formula; space group; case; measured; method; remark; result
Ti2TaVMo2; Pmma; 2 + 2 superlattice; -; PET-OMAD-S (machine-learned potential); -; ΔE_f 0.11 eV atom⁻¹
titanium aluminum indium nitride Ti4AlInN2; P-6m2, no. 187; m/n superlattice, m = 1, n = 1; -; r2SCAN meta-GGA; -; "density 5.464 g cm⁻³; average nearest-neighbor distance ⟨d_NN⟩ 2.290 Å; a 3.028 Å; c lattice constant 13.83 Å; mean interatomic distance between indium and its 12 nearest neighbouring atoms 3.000 Å; mean interatomic distance between aluminum and its 12 nearest neighbouring atoms 2.926 Å"
MoSSe; -; ultrathin sheet, 180°-twisted bilayer, S-on-Mo stacking; -; PBE+D3(BJ); -; bilayer binding energy 0.523 J/m2
tungsten sulfide WS2; -; ultrathin sheet, 2L, parallel, top-layer S over bottom-layer W; -; PW91; doubtful; electron affinity 3.97 eV
L10 NiPd; P4/mmm, no. 123; m/n superlattice, m = 1, n = 1; -; DFT (PBEsol); -; V/N 12.6 Å^3/atom
V2TaTiC4; P2/c; 2 + 2 superlattice; -; DFT (PBE); doubtful: the average over energy may be far from the value at the Fermi level itself, and can even change the other way; electronic density of states near the Fermi level (within about 0.4 eV) 0.427 states/eV per atom
iron boride FeB; Pnma, no. 62; -; saturation moment per atom 0.56 μB (FeB type, bulk magnetic measurements); r2SCAN meta-GGA; -; net magnetic moment μ 1.04 μB/atom
K2Pb2PSb; P3m1, no. 156; -; -; DFT (PBE); -; V/N 36.1 Å^3/atom
Ti-V-Co-Sn compound TiVCo4Sn2; P4/mmm, no. 123; m/n superlattice, m = 1, n = 1; -; rSCAN; -; net magnetic moment μ 0.62 μB/atom
Fe2NiB3; Cmcm; -; -; DFT (PBE); -; V/N 7.9 Å^3/atom
ordered W0.5Mo0.5Ni3; P-6m2, no. 187; -; -; revPBE; -; electronic density of states near the Fermi level (within about 0.4 eV) 0.949 states/eV per atom
InGaSSe; -; ultrathin sheet, 2L, parallel, top-layer S over bottom-layer Se; -; HSE06@PBE; doubtful; electron affinity 3.71 eV